First-principles data

| Compound | Symmetry | System | Method | Remark | Result |
|---|---|---|---|---|---|
| Mo₂CGe | R3m | - | HSE06 | - | theoretical band gap 0.00 eV |
| AcGaF₆ | R3̄m | at 16 GPa | HSE06 | - | theoretical band gap 9.38 eV |
| InAlGa₂Se₆ | Cm | - | r2SCAN | doubtful | orientationally averaged effective hole mass (harmonic average) 1.072 m₀ |
| Mg₃ZnCd | Imm2 | - | PBEsol | - | near-Fermi-level density of states (DOS, window half-width ≈ 0.2 eV) 0.309 states/eV per atom |